Calculated properties

Mo$_4$W$_3$Nb$_2$ in I4/mmm, tetragonal | r2SCAN | incompressibility: 264 GPa